Simulation summary

Calculations on thermal ALD of TiSi2 on Si-terminated C49-TiSi2(021) (axes a < c < b) from TiCpCl3, then SiH4 (doses: 10 Pa for 2 s then 100 Pa for 10 s, with 5 s purges) with a mean-field microkinetic model on rev-vdW-DF2 (worse than guessing on published processes) (remark: this model missed its lab check; the model has no sink for the precursor's carbon, so any that stays limits growth; no growth of TiSi2, with solid SiC favoured; that may be false, as this functional puts deposition too far uphill) yield a net Si growth per cycle (100 °C) of 0.00 atoms/nm², a net Ti growth per cycle (100 °C) of 0.00 atoms/nm², a net Si growth per cycle (200 °C) of 0.00 atoms/nm², a net Ti growth per cycle (200 °C) of 0.00 atoms/nm², a net Si growth per cycle (300 °C) of 0.00 atoms/nm² and a net Ti growth per cycle (300 °C) of 0.00 atoms/nm².
Calculations on interstitial K in amorphous TiN (relaxed from the largest voids, site-averaged) with r2SCAN (remark: not checked against measurements; a learned potential made the glass; the glass settled further at some sites; an estimate, as the glass settled further at some sites) yield a solution energy (against bulk K) of 2.75 eV.